Compound & Case & Method & Remark & Result \\
\hline
InGaZnO4 (amorphous, quench rate = 270 K/ps) & O atom (neighbours Ga at 1.84 Å (which has 4 O), Zn at 2.00 Å (4 O), In at 2.11 Å (5 O)), pristine, quenched model 1, 1 eV broadening, energies calibrated against the measured ZnO peak & LAK with a full core hole on r²SCAN geometries & such values missed their lab check; a learned potential made the glass & onset of the O K-edge absorption (where the cross-section reaches 0.25 Mb) 531.66 eV; centroid of the O K-edge absorption (over 528 to 548 eV) 538.57 eV; peak energy of the O K-edge absorption (1st of 3 peaks) 535.0 eV; peak energy of the O K-edge absorption (2nd of 3 peaks) 537.4 eV; peak energy of the O K-edge absorption (3rd of 3 peaks) 545.0 eV \\
amorphous mixed oxide of indium, gallium and zinc in the atomic proportions 5:1:6 & O atom (neighbours In at 2.06 Å (which has 6 O), In at 2.07 Å (5 O), Zn at 2.25 Å (5 O), In at 2.27 Å (6 O)), pristine, quenched model 1, 1 eV broadening, energies calibrated against the measured ZnO peak & r²SCAN with a full core hole & such values missed their lab check; a learned potential made the glass & onset of the O K-edge absorption (where the cross-section reaches 0.25 Mb) 531.74 eV; centroid of the O K-edge absorption (over 528 to 548 eV) 538.21 eV; peak energy of the O K-edge absorption (1st of 3 peaks) 534.1 eV; peak energy of the O K-edge absorption (2nd of 3 peaks) 538.4 eV; peak energy of the O K-edge absorption (3rd of 3 peaks) 539.6 eV \\
amorphous mixed oxide of indium, gallium and zinc in the atomic proportions 1:2:1 & O atom (neighbours Ga at 1.80 Å (which has 4 O), In at 2.14 Å (6 O), In at 2.15 Å (5 O)), pristine, quenched model 1, 1 eV broadening, energies calibrated against the measured ZnO peak & r²SCAN with half a core hole & such values missed their lab check; a learned potential made the glass & onset of the O K-edge absorption (where the cross-section reaches 0.25 Mb) 531.89 eV; centroid of the O K-edge absorption (over 528 to 548 eV) 538.56 eV; peak energy of the O K-edge absorption (1st of 2 peaks) 535.1 eV; peak energy of the O K-edge absorption (2nd of 2 peaks) 539.6 eV \\
amorphous mixed oxide of indium, gallium and zinc in the atomic proportions 3:1:2 & O atom (neighbours Zn at 1.92 Å (which has 4 O), Zn at 1.97 Å (4 O), Zn at 2.06 Å (5 O), In at 2.14 Å (5 O)), pristine, quenched model 3, 1 eV broadening, energies calibrated against the measured ZnO peak & r²SCAN with half a core hole & such values missed their lab check; a learned potential made the glass & onset of the O K-edge absorption (where the cross-section reaches 0.25 Mb) 532.10 eV; centroid of the O K-edge absorption (over 528 to 548 eV) 538.97 eV; peak energy of the O K-edge absorption (1st of 3 peaks) 534.8 eV; peak energy of the O K-edge absorption (2nd of 3 peaks) 537.5 eV; peak energy of the O K-edge absorption (3rd of 3 peaks) 543.5 eV \\
amorphous In-Ga-Zn oxide (In:Ga:Zn = 4:1:1) & O atom (neighbours In at 2.16 Å (which has 6 O), In at 2.17 Å (6 O), In at 2.25 Å (5 O), In at 2.45 Å (6 O)), defect-free, quenched sample 3, 1 eV broadening, energy scale calibrated to ZnO's measured peak & r²SCAN with half a core hole & such values missed their lab check; a learned potential made the glass & onset of the O K-edge absorption (where the cross-section reaches 0.25 Mb) 531.06 eV; centroid of the O K-edge absorption (over 528 to 548 eV) 538.06 eV; peak energy of the O K-edge absorption (1st of 3 peaks) 533.1 eV; peak energy of the O K-edge absorption (2nd of 3 peaks) 538.4 eV; peak energy of the O K-edge absorption (3rd of 3 peaks) 544.4 eV \\
amorphous mixed oxide of indium, gallium and zinc in the atomic proportions 2:1:1 & O atom (neighbours In at 2.13 Å (which has 5 O), In at 2.16 Å (5 O), Ga at 2.20 Å (5 O), In at 2.33 Å (5 O); 2.44 Å from the defect) at an O vacancy (charge +2; the missing O was bonded to 4 In; nearest metals In at 2.1 Å, In at 2.5 Å, In at 2.6 Å, In at 2.7 Å and Zn at 3.6 Å), 1 eV broadening, energies calibrated against the measured ZnO peak & r²SCAN with a full core hole & such values missed their lab check; a learned potential made the glass & onset of the O K-edge absorption (where the cross-section reaches 0.25 Mb) 531.13 eV; centroid of the O K-edge absorption (over 528 to 548 eV) 538.23 eV; peak energy of the O K-edge absorption (1st of 3 peaks) 532.3 eV; peak energy of the O K-edge absorption (2nd of 3 peaks) 536.3 eV; peak energy of the O K-edge absorption (3rd of 3 peaks) 540.3 eV \\